LC-ωPBE-D3(BJ)/SMD//B3LYP-D4 with no outer waters run on [In(H₂O)₆]³⁺ + C₃H₃NS ⇌ [In(C₃H₃NS)(H₂O)₅]³⁺ + H₂O in water, ligand, in any protonation state: thiazole (remark: the same calculation in ωB97M-V/SMD missed its lab check; the method's mean absolute error on like measurements is 8.8 log units) finished: log₁₀ K_bind (25 °C) = 3.4
optB88-vdW//rev-vdW-DF2 run on reaction HMe-amd* → Me-amd* + H* on Al-terminated θ-CuAl2(001), HMe-amd: N,N'-dimethylacetamidine, Me-amd: N,N'-dimethylacetamidinate (remark: not checked against measurements) finished: reaction energy with each species adsorbed separately = -0.20 eV
LDA on r²SCAN+rVV10 geometries run on vacuum-separated ZrO₂ (001) slab containing 6 cation planes and constructed from the non-centrosymmetric orthorhombic structure (space group Pca2_1), polar axis c, with 1 × (F⁻ added on the positive face and H⁺ added on the negative face) per 27 Å² cell (remark: not checked against measurements; rough, as the bare film leaves this phase) finished: reaction energy ΔE per +/− charge pair deposited on the surfaces of the adsorbate-free slab, with HF as reactant (negative if downhill) = -2.432 eV
r²SCAN+rVV10 run on hydrogenated amorphous silicon carbonitride (a-SiCN:H, 39 at.% H, Si₃₆N₂₂C₂₈H₅₄ cell), reaction Si-H + HCl → Si-Cl + H2 of one molecule with one Si-H bond, at one 1.49 Å bond picked as typical, with the attacked Si bonded to 2 H and 2 C, and the leaving H to 1 Si (remark: the glass is a bond-switching model) finished: ΔE_ZPE (free gas + empty glass → pre-reactive complex) = 0.05 eV, transition-state ΔZPE with respect to the free molecule and the bare glass = 0.03 eV, zero-point energy correction to the energy of reaction (from the gas-phase molecule and the empty glass, with the by-product released as free gas) = -0.10 eV
HSE06 run on tetragonal Ge₂LaRh₂ in I4/mmm, tetragonal, r2SCAN structure finished: ballistic conductance per unit area across the (001) plane = 0.559 ×10¹⁵ S/m², ballistic conductance per unit area across the (100) plane = 0.307 ×10¹⁵ S/m², ballistic conductance per unit area across the (110) plane = 0.296 ×10¹⁵ S/m², ballistic conductance per unit area across the (101) plane = 0.361 ×10¹⁵ S/m², ballistic conductance per unit area across the (111) plane = 0.332 ×10¹⁵ S/m²
ωB97M-V//ωB97X-D3(BJ) run on gas-phase dissociative electron attachment e⁻ + Ta(O)Me2 → TaMe2⁻ + O (remark: not checked against measurements; a ground state's spin is unsure) finished: E_th (thermochemical, 0 K) = 7.68 eV
r²SCAN+rVV10 with HSE06 band edges run on α-germanium monotelluride, substitutional Re impurity at the Ge site (remark: a charge may not be stable; such peaks were too low in GaN; this method missed its lab check on levels) finished: vertical emission energy for radiative electron capture by the +1 state = 0.33 eV
B2GP-PLYP-D3(BJ)//ωB97X-D3(BJ) run on gas-phase dissociative ionization e⁻ + HfF4(py) → HfF4⁺ + pyridine + 2 e⁻, py: pyridine (remark: not checked against measurements) finished: E_th (thermochemical, 0 K) = 15.46 eV
scalar-relativistic r²SCAN run on free pair of neutral gallium and xenon atoms, lowest electronic state found, spin-unrestricted finished: net number of unpaired electrons at 0.3 Å = 1, net number of unpaired electrons at 0.35 Å = 1, net number of unpaired electrons at 0.4 Å = 1, net number of unpaired electrons at 0.45 Å = 5, net number of unpaired electrons at 0.5 Å = 3, net number of unpaired electrons at 0.6 Å = 3
B2GP-PLYP-D3(BJ)//ωB97X-D3(BJ) run on gas-phase ion-pair formation e⁻ + CrO2H(OiPr) → Cr(O)H(OiPr)⁺ + O⁻ + e⁻ (remark: not checked against measurements; the double hybrid and the other functionals disagree; spin-contaminated) finished: E_th (thermochemical, 0 K) = 14.08 eV
r²SCAN-D4//ωB97X-D3(BJ) run on the gas-phase ion-pair formation e⁻ + Mo(CO)(PH3) → Mo(CO)⁻ + PH3⁺ + e⁻ (remark: not checked against measurements; a ground state's spin is unsure; the neutral has a lower form) finished: E_th (thermochemical, 0 K) = 10.06 eV
PBEsol run on cubic scandium(III) oxide in Ia-3, cubic, Cu hopping between interstitial positions, path: the lowest for long-range travel, charge +1 (remark: a rival form or path lies close; not checked against measurements) finished: pressure derivative of the migration barrier, dE_m/dP = 0.5 Å^3, minimum ∂E_m/∂ε_biax over orientations, (001) plane, tensile strain positive = -28 meV/%, rate of change of the diffusion barrier with equibiaxial tensile strain in the (001) plane, highest value over orientations = 16 meV/%, lowest (signed) strain coefficient of the migration energy among orientations, under uniaxial tension along [110] = -44 meV/%, maximum strain derivative of the migration barrier over orientations, uniaxial stress along [110] (tensile strain positive) = 44 meV/%
r2SCAN run on reduced-density amorphous InGaZnO₄ (ρ = 5.24 g cm⁻³), O atom (bonded to 2 Ga and 1 Zn; 3.67 Å from the defect) at interstitial H (charge -1; as H on metal; nearest metals In at 1.7 Å, Ga at 2.7 Å, Zn at 3.0 Å, Zn at 3.3 Å and Ga at 3.5 Å) (remark: not checked against measurements; a learned potential made the glass; usually not the lowest form at this charge; without the cell's charged background, about 0.2 eV higher per unit of positive charge; with the core hole its sign may differ) finished: O 1s BE shift (initial state only) vs. mean O BE of the defect-free film = 0.12 eV, initial-state O 1s core-level binding energy shift relative to the same atom in the defect-free structure = 0.01 eV
HSE06 (partly with r²SCAN force constants) + T-matrix and Boltzmann transport run on corundum (aluminium oxide), substitutional Sb impurity at the Al site, charge -2, Sb relaxed off the site, no free-carrier scattering, averaged over directions (remark: the same calculation in r2SCAN missed its lab check on dopants that give free carriers; the defect's scattering is probably a little low; may not be converged in the phonon mesh; the change in the bonds probably reaches beyond the atoms calculated) finished: n_defect for a 10% reduction in κ_L at 300 K = 1.1e+19 cm⁻³, n_defect for a 50% reduction in κ_L at 300 K = 1.8e+20 cm⁻³
transition-state theory on rev-vdW-DF2//r²SCAN+rVV10 run on Si(100)-(2×1), with one H on each dimer atom, reaction Si-H* + MoCp2H2 → Si-MoH2(C5H5)* + CpH (MoCp2H2 = bis(cyclopentadienyl)dihydridomolybdenum), 1.18 nm² cell, gas at 10 Pa (remark: this method missed its lab check on sticking probabilities; a higher saddle may lie on the way; a lower path may exist; with estimated vibrations) finished: Arrhenius activation energy for reaction from the adsorbed state (250 °C) = 1.39 eV, common logarithm of the forward reaction rate coefficient (per second, from the adsorbed state) at 250 °C = -0.6, log10 of the reverse rate constant in s⁻¹ at 250 °C = 10.0, log10 of the reaction probability at 250 °C = -14.0
r²SCAN+rVV10 run on Hf₀.₅Zr₀.₅O₂ in the polar orthorhombic Pca2_1 structure with Al replacing 6.25% and Sc replacing 6.25% of the cations, charge-balanced by vacancies on 3.12% of the O sites, stress-free, one quasi-random Hf14Zr14Al2Sc2O62 cell (remark: a more distorted form of the stress-free polar phase is lower) finished: average volume per cation = 33.06 Å^3, avg. polar displacement of anions vs. ideal fluorite lattice sites = 0.246 Å
ωB97X-D3(BJ) run on gaseous W(CO)4⁻, doublet, anion of: tetracarbonyltungsten finished: shortest center-to-ligand W-C distance = 1.928 Å, largest W–C separation between centre and ligand = 2.031 Å, θ_min(C–W–C) = 85 °, maximum C-W-C angle = 174 °
PBEsol run on hexagonal ruthenium metal (Ru) in P6₃/mmc, hexagonal, foreign Sn atom on the (0001) crystal face, unreconstructed, with the A step (close-packed, with a square microfacet), on the vicinal (01-19) surface with terraces 10.5 Å wide on average, between A and B steps in turn, one Sn per 8.1 Å of step, with Sn attached to the step as an adatom (remark: converged only to about 0.04 eV) finished: work function change relative to the clean surface = -0.01 eV
ωB97X-D3(BJ) run on gas-phase reaction MoO2Cl2 + C6H5OH → MoO2(OC6H5)Cl + HCl, second reactant: a molecular model of a phenolic hydroxyl; surface modeled: an oxidised carbon mask, or a resist finished: length of the reacting Mo–Cl bond in the first reactant = 2.24 Å, MBO of the reacting Mo–Cl bond in reactant 1 = 1.00, net charge on the Mo atom in reactant 1 by Hirshfeld partitioning = 0.89 e, internuclear distance of the reacting H–O bond in the second reactant = 0.96 Å, Mayer bond order of the reacting H-O bond in the second reactant = 0.96
HSE06 on r²SCAN+rVV10 geometries run on polar Pca2₁ ZrO₂ containing Sr on 3.12% of cation sites together with compensating O-site vacancies on 1.56% of O sites, stress-free, one quasi-random Zr31SrO63 cell, lowest unconstrained path found for polarization reversal in 32 formula units (remark: not checked against measurements; the saddle is unconfirmed) finished: barrier height for polarization switching = 26.8 meV per formula unit
transition-state theory on r²SCAN+rVV10 run on bare W(110) slab, reaction HfCp2Me2 → Hf(C5H5)2Me* + Me* (HfCp2Me2 = bis(cyclopentadienyl)dimethylhafnium), 1.13 nm² cell, gas at 10 Pa (remark: this method missed its lab check on sticking probabilities; the adsorbed molecule has a nearly broken bond; the product can fall back, so it assumes a further step that takes 1 s) finished: log10 of net reaction events per site per second at 150 °C, disregarding competing reactions = -12.8, log10 of net reaction events per site per second at 250 °C, disregarding competing reactions = -10.2, log10 of net reaction events per site per second at 350 °C, disregarding competing reactions = -8.4, log10 of net reaction events per site per second at 450 °C, disregarding competing reactions = -7.1
HSE06 run on H interstitial near the Ge(001) interface with GeO₂, 1.7 Å into the amorphous GeO2 from interface 1, bonded to 1 O at charge +1, bonded to 1 H at charge -1 (remark: one site in one model; one charge is only metastable; the H stays a proton, with its electrons on the stack's own atoms; this method missed its lab check) finished: defect level (+1/0) above E_V of germanium = 0.73 eV, energy from the +1/0 defect level up to the conduction band minimum of germanium = -0.07 eV, (+1/0) charge transition level above the VBM of amorphous GeO₂ = 4.23 eV, conduction band minimum of amorphous GeO₂ minus the (+1/0) charge transition level = 0.95 eV
r²SCAN-D4/SMD//B3LYP-D4 run on Si–O bond cleavage in Si(OH)₂F-OSiH₃ (a cluster model of SiO₂) by H₃PO₄ in aqueous solution, 3 further explicit waters, etchant at 1 mol/L, associative path (remark: this method missed its lab check; the change with temperature is unreliable) finished: log10 of the per-bond transition state theory rate in s⁻¹ at 80 °C in 1 M etchant = 2.0, log10 of the per-bond transition state theory rate in s⁻¹ at 160 °C in 1 M etchant = 2.0
PBEsol ΔSCF on r²SCAN+rVV10 geometries run on β-Si₃N₄(0001) surface with 6.0 NH₂ and 6.0 NH groups per nm², Al atom (bonded to 3 Cl, and to N of the surface) of intact adsorbed AlCl3, coverage 0.67 per nm² (remark: its lab check passed, but had no case like this; its calibration, in a metal, may not carry over) finished: E_B(Al 2p3/2) (adsorbate-free surface E_vac = 0, calibrated to one experimental line) = 78.68 eV
r²SCAN+rVV10 run on wurtzite AlN with Gd on 8.33% of the cation sites, (0001) film at +1% biaxial strain, one quasi-random Al44Gd4N48 cell (remark: not checked against measurements) finished: lattice constant a = 3.200 Å, c-axis lattice constant = 5.000 Å
scalar-relativistic r²SCAN run on free pair of neutral cesium and lanthanum atoms, lowest electronic state found, relative to the separate atoms (remark: not checked against measurements) finished: interatomic potential at 0.35 Å = 10880.1 eV, interatomic potential at 0.4 Å = 7497.6 eV, interatomic potential at 0.45 Å = 5350.7 eV, interatomic potential at 0.5 Å = 3820.7 eV, interatomic potential at 0.6 Å = 2089.1 eV, interatomic potential at 0.7 Å = 1272.1 eV
r²SCAN-D4//ωB97X-D3(BJ) run on fragmentation of gaseous V(SiH₃)Cl₃ into VCl₃ and SiH₃⁻ upon electron capture (remark: not checked against measurements) finished: E_th (thermochemical, 0 K) = 0.23 eV
ωB97X-D3(BJ) run on gaseous SiCl2(CO)⁺, doublet, cation of: carbonyldichlorosilicon finished: E_ZPE = 0.313 eV, harmonic frequency of the softest vibrational mode = 85 cm^-1, highest harmonic vibrational frequency = 2350 cm^-1
r2SCAN run on orthorhombic nickel monosilicide (NiSi) in Pnma, orthorhombic, MnP-type structure, axes b < a < c, in compression along [010], other stresses relaxed finished: ΔV/V_0 at a compressive strain of 6% = -0.5 %
PBE0-D3(BJ)//ωB97X-D3(BJ) run on dissociation of an isolated IF₇ molecule into IF₆ and F⁻ upon capture of a free electron (remark: not checked against measurements) finished: E_th (thermochemical, 0 K) = -1.98 eV
rev-vdW-DF2 run on the reaction CH2CHCH* → CHCHCH* + H* on Si-terminated PtSi(011) (axes b < a < c) (remark: not checked against measurements) finished: reaction energy with each species adsorbed separately = 0.27 eV
r²SCAN+rVV10 run on wurtzite Al0.67Sc0.33N with Be on 12.5% of the cation sites and compensating vacancies on 4.17% of the N sites, stress-free, one quasi-random Al26Sc16Be6N46 cell, single domain (remark: not checked against measurements) finished: stiffness matrix element C11 = 271 GPa, stiffness matrix element C12 = 141 GPa, stiffness matrix element C13 = 120 GPa, stiffness matrix element C33 = 178 GPa, stiffness matrix element C44 = 96 GPa